First-principles data

When InAl3AsSb3 (R3m) is calculated with DFT (LDA), the lowest optical phonon at the zone centre (negative if imaginary) is 38.54 cm⁻¹.
We ran WC on RbLi2Bi (R-3m) and found that its lowest optical phonon at the zone centre (negative if imaginary) is 40.45 cm⁻¹.
We ran PET-MAD-S 1.6+D3(BJ) (machine-learned potential) on ScBiSb2Se2Te4 (Pm) (+1% (010) biaxial strain) and found that its lowest optical phonon at the zone centre (negative if imaginary) is 36.82 cm⁻¹.
When MoAs2 (C2/m) is calculated with MACE-MPA-0 (machine-learned potential), the lowest optical phonon at the zone centre (negative if imaginary) is 132.6 cm⁻¹.
When In3GaSeS3 (Pm) (-1% (001) biaxial strain) is calculated with DFT (r2SCAN), the lowest optical phonon at the zone centre (negative if imaginary) is 44.45 cm⁻¹.
When Cs2Na3LiF6 (C2) is calculated with DFT (PBEsol), the lowest optical phonon at the zone centre (negative if imaginary) is 27.76 cm⁻¹, the mean electronic relative permittivity is 2.218 and the long-wavelength refractive index (mean over directions) is 1.489.
When inverse Heusler Fe2CoSi (+1.5% (001) biaxial strain) is calculated with DFT (PBEsol), the lowest optical phonon at the zone centre (negative if imaginary) is 259.7 cm⁻¹.
We ran DFT (r2SCAN) on PdNi2AgSn2 (Cmmm) (+1.6% biaxial strain in the (100) plane) and found that its lowest optical phonon at the zone centre (negative if imaginary) is 30.96 cm⁻¹.
When Sc3NiCu2 (Cmmm) (at 2 GPa) is calculated with DFT (r2SCAN), the lowest optical phonon at the zone centre (negative if imaginary) is 47.63 cm⁻¹.
We ran DFT (r2SCAN) on Au3In (Pmmn) (at a pressure of 6 GPa) and found that its lowest optical phonon at the zone centre (negative if imaginary) is 48.36 cm⁻¹.
When Ga2AlN2P (Imm2) is calculated with DFT (PBEsol), the lowest optical phonon at the zone centre (negative if imaginary) is 149.7 cm⁻¹.
We ran DFT (r2SCAN) on SrCaBeP2 (Cmc2_1) and found that its lowest optical phonon at the zone centre (negative if imaginary) is 89.10 cm⁻¹, its mean lattice thermal conductivity at 300 K is 1.876 W/(m K) and its mean lattice thermal conductivity at 300 K with a single isotope of each element is 1.879 W/(m K).
When TiNb2Sb (Ama2) is calculated with DFT (PBEsol), the lowest optical phonon at the zone centre (negative if imaginary) is 100.5 cm⁻¹.
When YFe2Ga2C (P4/mmm) ((001) in-plane biaxial strain of +3%, no out-of-plane cell relaxation) is calculated with hybrid DFT (HSE06), the lowest optical phonon at the zone centre (negative if imaginary) is 121.5 cm⁻¹.
When SrNaN (I4mm) is calculated with DFT (PBEsol), the lowest optical phonon at the zone centre (negative if imaginary) is -76.97 cm⁻¹.
We ran PET-OMat-S (machine-learned potential) on Sb3Al2N5 (I-4m2) (using the In3Al2N5 cell parameters) and found that its lowest optical phonon at the zone centre (negative if imaginary) is -254.2 cm⁻¹.
When MgAu2SiSe4 (I-42m) is calculated with DFT (PBEsol), the lowest optical phonon at the zone centre (negative if imaginary) is -31.60 cm⁻¹.
When Zr2W (C2/m) is calculated with DFT (r2SCAN), the lowest optical phonon at the zone centre (negative if imaginary) is 76.78 cm⁻¹.
We ran DFT (LDA) on HgPtCl6 (C2/m) and found that its lowest optical phonon at the zone centre (negative if imaginary) is 44.42 cm⁻¹.
When V2GaC MAX phase (+3.6% axial strain in the [11-20] direction) is calculated with PET-OMat-S (machine-learned potential), the lowest optical phonon at the zone centre (negative if imaginary) is 99.90 cm⁻¹.
We ran BLYP on Ca2AuO2Br (R-3m) and found that its lowest optical phonon at the zone centre (negative if imaginary) is 63.24 cm⁻¹.
When Cs2LiInF6 (P-3m1) ([11-20]–[0001] shear strain: +1.5%) is calculated with hybrid DFT (HSE06), the lowest optical phonon at the zone centre (negative if imaginary) is 38.86 cm⁻¹.
We ran rVV10 on Ca2Ga2S5 (P-3m1) and found that its lowest optical phonon at the zone centre (negative if imaginary) is 40.64 cm⁻¹.
We ran PET-OMAD-S (machine-learned potential) on Co2N (Pnnm) (+0.8% (001) biaxial strain) and found that its lowest optical phonon at the zone centre (negative if imaginary) is 117.6 cm⁻¹.